Simulation summary

formula	system	functional	result
second transition structure along the aqueous pathway for NH3-facilitated Si–Ge scission by water in SiGe modeled as a SiH(GeH3)(OH)-GeH3 cluster	3 further explicit waters, etchant at 1 mol/L, associative path; at this point: Si-Ge breaks	ωB97M-V/SMD//B3LYP-D4	WBI of the Si–Ge bond to the leaving group 0.29; IAO charge on the central Si atom 1.16 e; IAO atomic charge on the departing Ge atom -0.31 e
1st intermediate of Si-Ge cleavage by aq. NH2O⁻ (SiH(GeH3)(OH)-GeH3, cluster model for SiGe)	3 further explicit waters, etchant at 1 mol/L, associative path; at this point: adduct	ωB97M-V/SMD//B3LYP-D4	WBI of the Si–Ge bond to the leaving group 0.89; IAO charge on the central Si atom 0.97 e; IAO atomic charge on the departing Ge atom 0.13 e
the first transition state in the aqueous cleavage of the Si-Ge bond of SiH3-GeH3 (a cluster model of SiGe) by NH2O⁻	3 further explicit waters, etchant at 1 mol/L, associative path; at this point: Si-O forms	ωB97M-V/SMD//B3LYP-D4	WBI of the Si–Ge bond to the leaving group 1; IAO charge on the central Si atom 0.43 e; IAO atomic charge on the departing Ge atom 0.21 e
transition state of neutral hydrolysis of the Si-Ge bond in SiH2(GeH3)-GeH3 (SiGe cluster) in aqueous solution	1 further explicit water, in pure water, direct path with no adduct; at this point: Si-O forms, Si-Ge breaks and H transfer	ωB97M-V/SMD//B3LYP-D4	WBI of the Si–Ge bond to the leaving group 0.31; IAO charge on the central Si atom 0.74 e; IAO atomic charge on the departing Ge atom -0.28 e; Wiberg index of the developing Si···O bond 0.55